DFT results

We ran r²SCAN shifted to the HSE06 gap on Eu(HF)(BF4)2F (space group P21/m) and found that its refractive index at long wavelengths is 1.39, its electronic permittivity is 1.92, its refractive index at 589 nm is 1.39, its birefringence at long wavelengths is 0.016, its birefringence at 589 nm is 0.019 and its Abbe number is 89.

When Cs₃RbMg₂Cl₈ (space group No. 164) is calculated with r²SCAN+rVV10 shifted to the HSE06 gap, the refractive index at long wavelengths is 1.57, the electronic permittivity is 2.47, the refractive index at 589 nm is 1.59, the birefringence at long wavelengths is 0.023, the birefringence at 589 nm is 0.025 and the Abbe number is 50.

When silver titanyl phosphate (space group No. 33) is calculated with r²SCAN shifted to the HSE06 gap, the refractive index at long wavelengths is 1.91, the electronic permittivity is 3.66, the refractive index at 589 nm is 1.96, the birefringence at long wavelengths is 0.039, the birefringence at 589 nm is 0.045 and the Abbe number is 25.

We ran r²SCAN+rVV10 shifted to the HSE06 gap on KPb₂LaBr₈ (space group No. 10) and found that its refractive index at long wavelengths is 1.97, its electronic permittivity is 3.86, its refractive index at 589 nm is 2.04, its birefringence at long wavelengths is 0.055, its birefringence at 589 nm is 0.061 and its Abbe number is 18.

We ran r²SCAN+rVV10 shifted to the HSE06 gap on Bi₂SbS₄I (space group No. 12) and found that its refractive index at long wavelengths is 3.67, its electronic permittivity is 13.5, its refractive index at 589 nm is 4.59, its birefringence at long wavelengths is 0.475, its birefringence at 589 nm is 0.818 and its onset of direct absorption at 1 per μm is 1.23 eV.

We ran r²SCAN+U+rVV10 shifted to the HSE06 gap on CsNaV₂Br₈ (space group No. 148) and found that its refractive index at long wavelengths is 1.82, its electronic permittivity is 3.32, its refractive index at 589 nm is 1.88, its birefringence at long wavelengths is 0.008, its birefringence at 589 nm is 0.010 and its Abbe number is 16.

When Rb₂SmErS₄ (space group No. 10) is calculated with r²SCAN+rVV10 shifted to the HSE06 gap, the refractive index at long wavelengths is 2.16, the electronic permittivity is 4.66, the refractive index at 589 nm is 2.26, the birefringence at long wavelengths is 0.093, the birefringence at 589 nm is 0.118 and the Abbe number is 15.

We ran r²SCAN+U shifted to the HSE06 gap on NiMn₅(PO₄)₆ (space group No. 146) and found that its refractive index at long wavelengths is 2.09, its electronic permittivity is 4.36, its refractive index at 589 nm is 2.14, its birefringence at long wavelengths is 0.089, its birefringence at 589 nm is 0.024 and its onset of direct absorption at 1 per μm is 1.51 eV.

We ran r²SCAN shifted to the HSE06 gap on RbCO2N4 (space group C2/c) and found that its refractive index at long wavelengths is 1.86, its electronic permittivity is 3.46, its refractive index at 589 nm is 2.01, its birefringence at long wavelengths is 0.705, its birefringence at 589 nm is 0.878 and its onset of direct absorption at 1 per μm is 2.48 eV.

When Bi2NiGeO6 (space group R3) is calculated with r²SCAN+U shifted to the HSE06 gap, the refractive index at long wavelengths is 2.32, the electronic permittivity is 5.41, the refractive index at 589 nm is 2.40, the birefringence at long wavelengths is 0.045, the birefringence at 589 nm is 0.055 and the Abbe number is 23.

When Cu₃Ni(OH)₆Cl₂ (space group No. 166) is calculated with r²SCAN+U shifted to the HSE06 gap, the refractive index at long wavelengths is 1.80, the electronic permittivity is 3.24, the refractive index at 589 nm is 1.84, the birefringence at long wavelengths is 0.079, the birefringence at 589 nm is 0.101 and the Abbe number is 27.

When Ra2LaMoO6 (space group C2/m) is calculated with r²SCAN+U shifted to the HSE06 gap, the refractive index at long wavelengths is 2.20, the electronic permittivity is 4.84, the refractive index at 589 nm is 2.28, the birefringence at long wavelengths is 0.044, the birefringence at 589 nm is 0.040 and the onset of direct absorption at 1 per μm is 3.06 eV.

When C14H8Li2O4 (space group P21/c) is calculated with r²SCAN+rVV10 shifted to the HSE06 gap, the refractive index at long wavelengths is 1.90, the electronic permittivity is 3.60, the refractive index at 589 nm is 2.00, the birefringence at long wavelengths is 0.539, the birefringence at 589 nm is 0.697 and the Abbe number is 11.

When Ce₃InS₆ (space group No. 18) is calculated with r²SCAN shifted to the HSE06 gap, the refractive index at long wavelengths is 2.58, the electronic permittivity is 6.66, the refractive index at 589 nm is 2.70, the birefringence at long wavelengths is 0.038, the birefringence at 589 nm is 0.174 and the onset of direct absorption at 1 per μm is 1.80 eV.

We ran r²SCAN+rVV10 shifted to the HSE06 gap on TlNdSe₂ (space group No. 166) and found that its refractive index at long wavelengths is 2.75, its electronic permittivity is 7.57, its refractive index at 589 nm is 3.04, its birefringence at long wavelengths is 0.040, its birefringence at 589 nm is 0.054 and its onset of direct absorption at 1 per μm is 2.55 eV.

When C8H8BiCl3N4 (space group P-1) is calculated with r²SCAN+rVV10 shifted to the HSE06 gap, the refractive index at long wavelengths is 1.86, the electronic permittivity is 3.46, the refractive index at 589 nm is 1.91, the birefringence at long wavelengths is 0.209, the birefringence at 589 nm is 0.230 and the Abbe number is 23.